DFT results

AlSiCN [P3m1, trigonal] by r2SCAN+rVV10 => formation enthalpy -0.96 eV atom⁻¹
YScAl [Pnma, orthorhombic] by r2SCAN meta-GGA => formation enthalpy -0.34 eV atom⁻¹
Cs$_2$CrF$_6$ [I4/mmm, tetragonal] by r2SCAN+rVV10 => formation enthalpy -3.08 eV atom⁻¹
LaNiC2 [Amm2] by r2SCAN meta-GGA => formation enthalpy -0.34 eV atom⁻¹
ScPdZn [Cmcm, orthorhombic] by r2SCAN meta-GGA => formation enthalpy -0.74 eV atom⁻¹
wurtzite InP [P63mc] by rev-vdW-DF2 => formation enthalpy -0.20 eV atom⁻¹; vs expt.: InP (cubic, F-43m): formation enthalpy -85 kJ/mol
NaAuSe [Pnma, orthorhombic] by r2SCAN+rVV10 => formation enthalpy -0.67 eV atom⁻¹
Ca$_2$YCd$_2$ [P4/mbm, tetragonal] by r2SCAN meta-GGA => formation enthalpy -0.22 eV atom⁻¹
Pb$_3$O$_2$F$_2$ [Immm, orthorhombic] by r2SCAN+rVV10 => formation enthalpy -1.70 eV atom⁻¹
Ba3Pd2 [R3m] by r2SCAN meta-GGA => formation enthalpy -0.47 eV atom⁻¹
Sn(SO4)Cl2 [P4/n] by r2SCAN+rVV10 => formation enthalpy -1.42 eV atom⁻¹
Na2Cd2TeO6 [C2/m] by r2SCAN+rVV10 => formation enthalpy -1.52 eV atom⁻¹
CuInSi$_2$As$_4$ [I$\bar{4}$, tetragonal] by HSE06 hybrid DFT => formation enthalpy -0.18 eV atom⁻¹
Li$_2$MgIn$_2$ [R$\bar{3}$m, rhombohedral] by r2SCAN meta-GGA => formation enthalpy -0.26 eV atom⁻¹
GaPN2 [Pc] by HSE06 hybrid DFT => formation enthalpy -0.35 eV atom⁻¹
CdTaS$_2$ [P$\bar{6}$m2, hexagonal] by rev-vdW-DF2 => formation enthalpy -0.88 eV atom⁻¹
K$_5$Mo$_4$O$_{14}$F [C2/c, monoclinic] by r2SCAN meta-GGA => formation enthalpy -2.31 eV atom⁻¹
AgScS$_2$ [P3m1, trigonal], no spin by r2SCAN+rVV10 => formation enthalpy -1.43 eV atom⁻¹
LaY$_2$Ni$_2$ [Cmmm, orthorhombic] by r2SCAN meta-GGA => formation enthalpy -0.26 eV atom⁻¹
SrMn$_2$N$_2$ [P$\bar{3}$m1, trigonal] by r2SCAN meta-GGA => formation enthalpy -0.65 eV atom⁻¹
Ca5Sb6P2 [C2/m] by r2SCAN meta-GGA => formation enthalpy -0.77 eV atom⁻¹
K$_3$Be$_2$ZnSb$_3$ [P$\bar{6}$m2, hexagonal] by r2SCAN meta-GGA => formation enthalpy -0.39 eV atom⁻¹
RhGaAl$_2$ [P4$_2$/mnm, tetragonal] by r2SCAN meta-GGA => formation enthalpy -0.57 eV atom⁻¹
Mg$_3$Al$_2$Si$_6$O$_{18}$ [Cccm, orthorhombic] by r2SCAN meta-GGA => formation enthalpy -3.08 eV atom⁻¹